Computed values

cubic Pt3Si [Pm-3m, #221] by r²SCAN+SOC -> density of states N(E) averaged over approximately EF ± 0.2 eV 0.383 states/eV per atom
tetragonal Sn4NbTa [I422, #97], +1.5% equibiaxial strain in (110) by HSE06 -> density of states N(E) averaged over approximately EF ± 0.2 eV 0.485 states/eV per atom, E_strain 6.968 meV per atom, average in-plane normal stress (+ tensile, − compressive) 3.264 GPa
rhombohedral Sb3Te4 [R-3m, #166], at the lattice parameters of Sb3Se4 by HSE06+D3(BJ) -> density of states N(E) averaged over approximately EF ± 0.2 eV 0.387 states/eV per atom
GeSc2Se2Te2 [R-3m] by mBEEF -> density of states N(E) averaged over approximately EF ± 0.2 eV 0.703 states/eV per atom
hexagonal zirconium monosulfide [P-62m, #189] by r²SCAN -> density of states N(E) averaged over approximately EF ± 0.2 eV 0.290 states/eV per atom, Hill shear modulus 56.70 GPa, isotropic Young's modulus in the Voigt–Reuss–Hill (VRH) scheme 147.5 GPa, single-crystal elastic constant C11 178.5 GPa, single-crystal elastic constant C12 102.8 GPa, single-crystal elastic constant C13 79.98 GPa
SrSc4Ga5 [P4/mmm] by PBEsol (remark: doubtful) -> density of states N(E) averaged over approximately EF ± 0.2 eV 0.496 states/eV per atom
monoclinic SnAu6Ti [C2/m, #12], +1.5% equibiaxial strain in (001) by r²SCAN -> density of states N(E) averaged over approximately EF ± 0.2 eV 0.471 states/eV per atom, E_strain 2.023 meV per atom, average in-plane normal stress (+ tensile, − compressive) 1.296 GPa
monoclinic PdPtSi2 [P2_1/m, #11] by SCAN -> density of states N(E) averaged over approximately EF ± 0.2 eV 0.232 states/eV per atom
tetragonal Zn3AuTi4 [P4/mmm, #123] by SCAN+rVV10 -> density of states N(E) averaged over approximately EF ± 0.2 eV 1.075 states/eV per atom
tetragonal Sn4Ag3LiBa2 [P-4m2, #115] by SCAN -> density of states N(E) averaged over approximately EF ± 0.2 eV 0.509 states/eV per atom
monoclinic Nb4Ti [C2/m, #12], -0.8% strain applied along the [100] axis by vdW-DF-cx -> density of states N(E) averaged over approximately EF ± 0.2 eV 1.483 states/eV per atom
tetragonal Sc5Sb4Te [I4/m, #87] by WC -> density of states N(E) averaged over approximately EF ± 0.2 eV 0.281 states/eV per atom
orthorhombic Zn4Pd3CuBa2 [C222, #21], +2% strain applied along the [100] axis by AM05 -> density of states N(E) averaged over approximately EF ± 0.2 eV 0.436 states/eV per atom
tetragonal tantalum disulfide [P4_2/mnm, #136] by PBEsol -> density of states N(E) averaged over approximately EF ± 0.2 eV 0.457 states/eV per atom
tetragonal NiMnSi4 [P4/mmm, #123] by r²SCAN -> density of states N(E) averaged over approximately EF ± 0.2 eV 0.432 states/eV per atom
LuBiO2 [R-3m] by rMS-RPBEl -> density of states N(E) averaged over approximately EF ± 0.2 eV 0.124 states/eV per atom
tetragonal BiDy2O2 [I4/mmm, #139], at p = 10 GPa by WC -> density of states N(E) averaged over approximately EF ± 0.2 eV 5.179 states/eV per atom, near-EF spin polarization -97.73 %, largest atomic spin magnetic moment 4.837 μB
tetragonal In2PdMg5 [I4/mmm, #139] by r²SCAN (remark: doubtful) -> density of states N(E) averaged over approximately EF ± 0.2 eV 0.307 states/eV per atom
orthorhombic Al2GaCo [Cmcm, #63], -2% equibiaxial strain in (010) by PBEsol -> density of states N(E) averaged over approximately EF ± 0.2 eV 0.346 states/eV per atom, E_strain 6.767 meV per atom, average in-plane normal stress (+ tensile, − compressive) -4.106 GPa
Ir3Si2 [P-3m1], -2% biaxial strain in the (0001) plane by PBEsol -> density of states N(E) averaged over approximately EF ± 0.2 eV 0.204 states/eV per atom, E_strain 12.86 meV per atom, average in-plane normal stress (+ tensile, − compressive) -7.091 GPa
γ-molybdenum monocarbide [P-6m2, #187], uniaxial [1-100] strain of +2%, laterally clamped by HSE06 -> density of states N(E) averaged over approximately EF ± 0.2 eV 0.161 states/eV per atom, ⟨vF⟩ 6.162 10⁵ m/s
cubic indium monoselenide [Pm-3m, #221], at the lattice parameters of InTe by HSE12s -> density of states N(E) averaged over approximately EF ± 0.2 eV 0.480 states/eV per atom, ⟨vF⟩ 6.796 10⁵ m/s
orthorhombic Au4Ni [Immm, #71], at the lattice parameters of PdAu4 by rVV10 -> density of states N(E) averaged over approximately EF ± 0.2 eV 0.636 states/eV per atom
rhombohedral Ag2CaLi2As2 [R-3m, #166], uniaxial [0001] strain of +1.5%, laterally clamped by r²SCAN -> density of states N(E) averaged over approximately EF ± 0.2 eV 0.076 states/eV per atom, E_strain 0.948 meV per atom, stress along the uniaxial loading direction (positive for tension) 1.184 GPa